Task: estimate the r2SCAN+rVV10 result for the reaction BH3(g) + Cl* → BH2* + HCl(g) (exchange with a surface group; the two bonds swap partners) at a surface Si atom on Cl-covered Si(001)-2×1 (2.36 nm² cell) (remark: its k-points omit Γ, so the gap may be too wide).
Answer: highest occupied orbital energy E_HOMO of the unreacted slab (vacuum level at zero) -6.37 eV, lowest unoccupied orbital energy of the unreacted slab on the vacuum scale -4.53 eV and position of the slab's highest filled level on the vacuum scale following the reaction and release of any volatile product -6.32 eV

Q: What does r2SCAN+rVV10 give for the reaction O-H* + SiH2I2 → O-SiHI2* + H2 (first ligand exchange) on amorphous SiO2 with a surface OH density of 4.1 nm⁻² (A_cell = 1.45 nm²) (remark: one patch of a glass that a learned potential made)?
A: The position of the slab's highest filled level on the vacuum scale following the reaction and release of any volatile product is -7.10 eV, the energy of the slab's lowest unoccupied state relative to the vacuum level after reaction and removal of any gas-phase product is -2.19 eV and the difference in surface-normal dipole per cell, reacted surface without any gaseous product minus the step's starting surface (positive towards the vacuum) is 0.03 e Å.